We ran HSE06 on r2SCAN geometries on a Zn atom (bonded to 4 O; 2.87 Å from the defect) at interstitial H (charge -1; as H on metal; nearest metals Zn at 1.6 Å, Zn at 1.6 Å, Zn at 2.6 Å, Zn at 2.7 Å and Zn at 2.9 Å) in amorphous oxide of In and Zn in the atomic ratio 1:5 (remark: such values missed their lab check; a learned potential made the glass; the structure isn't a minimum in HSE06; usually not the lowest form at this charge; includes a lasting rearrangement of the glass) and found that its nuclear quadrupole coupling constant C_Q of ⁶⁷Zn is 11.9 MHz.
We ran r²SCAN on a Zn atom (bonded to 3 O; 3.49 Å from the defect) at an O vacancy holding one H (charge +1; as H on metal; the missing O was bonded to 4 Zn; nearest metals Zn at 1.8 Å, Zn at 1.9 Å, Zn at 2.6 Å, Zn at 2.7 Å and Zn at 3.1 Å) in amorphous oxide of Ga and Zn in the atomic ratio 1:5 (remark: such values missed their lab check; a learned potential made the glass) and found that its nuclear quadrupole coupling constant C_Q of ⁶⁷Zn is 52.6 MHz and its quadrupolar asymmetry is 0.20.
We ran HSE06 on r2SCAN geometries on a Zn atom (bonded to 4 O; 3.88 Å from the defect) at interstitial H (charge -1; as a hydroxyl; nearest metals Zn at 2.3 Å, In at 2.6 Å, Ga at 2.8 Å, In at 2.9 Å and Zn at 3.0 Å) in amorphous In-Ga-Zn oxide (In:Ga:Zn = 5:1:3) (remark: such values missed their lab check; a learned potential made the glass; it may ionize in a larger cell; metals trap two of the electrons, and in HSE06 such forms are almost never as stable as charge +1; the sign means little, as η is near 1) and found that its nuclear quadrupole coupling constant C_Q of ⁶⁷Zn is -22.0 MHz.
When a Zn atom (bonded to 4 O; 3.02 Å from the defect) at an O vacancy (charge +2; the missing O was bonded to 2 In and 1 Zn; nearest metals In at 2.1 Å, Zn at 2.4 Å, In at 3.0 Å, Zn at 3.0 Å and In at 3.2 Å) in amorphous In-Zn oxide (In:Zn = 2:1) is calculated with r²SCAN (remark: such values missed their lab check; a learned potential made the glass; includes a lasting rearrangement of the glass), the nuclear quadrupole coupling constant C_Q of ⁶⁷Zn is 26.6 MHz and the quadrupolar asymmetry is 0.49.
When a Zn atom (bonded to 4 O; 2.63 Å from the defect) at an O vacancy with one H 3.5 Å away (charge -1; as H on metal; the missing O was bonded to 2 Ga and 1 Zn; the metals nearest to the vacant site are Ga at 1.3 Å, Ga at 1.8 Å, Zn at 2.1 Å, Ga at 3.2 Å and Ga at 3.5 Å) in amorphous oxide of Ga and Zn in the atomic ratio 2:1 is calculated with r²SCAN (remark: such values missed their lab check; a learned potential made the glass; metals trap two of the electrons), the nuclear quadrupole coupling constant C_Q of ⁶⁷Zn is 28.4 MHz and the quadrupolar asymmetry is 0.40.
We ran r²SCAN on a Zn atom (with a share of the trapped electrons; neighbours O at 1.93, 2.06 and 2.09 Å; nearest metal Ga at 2.47 Å; 1.67 Å from the defect) at an O vacancy holding one H (charge -1; as H on metal; the missing O was bonded to 1 Ga and 3 Zn; nearest metals Zn at 1.7 Å, Ga at 1.8 Å, Zn at 2.1 Å, Zn at 2.1 Å and Ga at 3.4 Å) in amorphous In-Ga-Zn oxide (In:Ga:Zn = 1:3:6) (remark: such values missed their lab check; a learned potential made the glass; it may ionize in a larger cell; metals trap two of the electrons, and in HSE06 such forms are almost never as stable as charge +1) and found that its nuclear quadrupole coupling constant C_Q of ⁶⁷Zn is 14.6 MHz and its quadrupolar asymmetry is 0.12.
We ran LAK on r2SCAN geometries on a Zn atom (bonded to 4 O at 1.97 to 1.98 Å) in amorphous oxide of Ga and Zn in the atomic ratio 1:1 (quenched structure 5, no defects) (remark: such values missed their lab check; a learned potential made the glass) and found that its nuclear quadrupole coupling constant C_Q of ⁶⁷Zn is 6.8 MHz.
We ran r²SCAN on a Zn atom (bonded to 4 O; 2.36 Å from the defect) at an O vacancy with one H 4.4 Å away (charge +1; as H on metal; the missing O was bonded to 2 Ga and 1 Zn; the metals nearest to the vacant site are Ga at 1.8 Å, Ga at 2.0 Å, Zn at 2.7 Å, Zn at 2.9 Å and Zn at 3.2 Å) in InGaZnO₄ quenched into the amorphous state at 3 K ps⁻¹ (remark: such values missed their lab check; a learned potential made the glass) and found that its nuclear quadrupole coupling constant C_Q of ⁶⁷Zn is 34.1 MHz and its quadrupolar asymmetry is 0.09.
We ran r²SCAN on a Zn atom (bonded to 3 O; to 4 O without the defect; 1.83 Å from the defect) at an O vacancy holding one H (charge -1; as H on metal; the missing O was bonded to 4 Zn; nearest metals Zn at 1.6 Å, Zn at 1.6 Å, Zn at 1.8 Å, Zn at 2.1 Å and Zn at 3.3 Å) in amorphous oxide of In and Zn in the atomic ratio 1:2 (remark: such values missed their lab check; a learned potential made the glass; it may ionize in a larger cell; metals trap two of the electrons, and in HSE06 such forms are almost never as stable as charge +1) and found that its nuclear quadrupole coupling constant C_Q of ⁶⁷Zn is -17.0 MHz and its quadrupolar asymmetry is 0.24.
We ran HSE06 on r2SCAN geometries on a Zn atom (bonded to 4 O and 1 H; to 4 O without the defect; 1.80 Å from the defect) at two interstitial H from a split H2 (charge 0; as one H on metal and a hydroxyl; the metals nearest to either H are Zn at 1.7 Å, Zn at 1.8 Å, Zn at 2.2 Å, In at 2.6 Å and In at 2.8 Å) in In-Ga-Zn oxide (amorphous, 2:1:3 metal atomic ratio) (remark: such values missed their lab check; a learned potential made the glass) and found that its nuclear quadrupole coupling constant C_Q of ⁶⁷Zn is -5.0 MHz.
We ran r²SCAN on a Zn atom (bonded to 4 O; 2.73 Å from the defect) at an O vacancy (charge +2; the missing O was bonded to 2 In and 1 Zn; nearest metals Zn at 2.2 Å, In at 2.3 Å, In at 2.4 Å, Zn at 2.7 Å and In at 3.0 Å) in In-Ga-Zn oxide (amorphous, 3:1:2 metal atomic ratio) (remark: such values missed their lab check; a learned potential made the glass; includes a lasting rearrangement of the glass; the sign means little, as η is near 1) and found that its nuclear quadrupole coupling constant C_Q of ⁶⁷Zn is -13.1 MHz and its quadrupolar asymmetry is 0.90.
We ran LAK on r2SCAN geometries on a Zn atom (neighbours O at 1.89, 1.93, 1.99 and 2.07 Å; nearest metal Zn at 2.82 Å; 2.58 Å from the defect) at interstitial H (charge +1; as a hydroxyl; nearest metals Zn at 2.3 Å, Zn at 2.3 Å, Zn at 2.6 Å, Zn at 2.9 Å and In at 3.0 Å) in amorphous oxide of In and Zn in the atomic ratio 1:1 (remark: such values missed their lab check; a learned potential made the glass) and found that its nuclear quadrupole coupling constant C_Q of ⁶⁷Zn is 23.3 MHz and its quadrupolar asymmetry is 0.85.
When a Zn atom (bonded to 4 O; 3.28 Å from the defect) at interstitial H (charge -1; as H on metal; nearest metals In at 1.8 Å, Ga at 1.9 Å, Ga at 2.7 Å, Ga at 3.2 Å and In at 3.2 Å) in In-Ga-Zn oxide (amorphous, 2:1:1 metal atomic ratio) is calculated with r²SCAN (remark: such values missed their lab check; a learned potential made the glass; the structure isn't a minimum in HSE06; usually not the lowest form at this charge; includes a lasting rearrangement of the glass), the nuclear quadrupole coupling constant C_Q of ⁶⁷Zn is 29.2 MHz and the quadrupolar asymmetry is 0.74.
We ran r2SCAN with semicore states on a Zn atom (bonded to 4 O at 1.89 to 2.00 Å) in amorphous oxide of Ga and Zn in the atomic ratio 1:2 (quenched structure 7, no defects) (remark: such values missed their lab check; a learned potential made the glass) and found that its nuclear quadrupole coupling constant C_Q of ⁶⁷Zn is -9.8 MHz.
When a Zn atom (bonded to 4 O; 2.35 Å from the defect) at interstitial H (charge -1; as H on metal; nearest metals In at 1.8 Å, In at 2.1 Å, Zn at 2.2 Å, Zn at 2.4 Å and Zn at 3.2 Å) in In-Ga-Zn oxide (amorphous, 1:1:4 metal atomic ratio) is calculated with r²SCAN (remark: such values missed their lab check; a learned potential made the glass; usually not the lowest form at this charge), the nuclear quadrupole coupling constant C_Q of ⁶⁷Zn is -18.6 MHz and the quadrupolar asymmetry is 0.73.
When a Zn atom (bonded to 4 O at 1.98 to 2.04 Å) in amorphous oxide of In and Zn in the atomic ratio 1:3 (quenched structure 6, no defects) is calculated with LAK on r2SCAN geometries (remark: such values missed their lab check; a learned potential made the glass), the nuclear quadrupole coupling constant C_Q of ⁶⁷Zn is 18.0 MHz.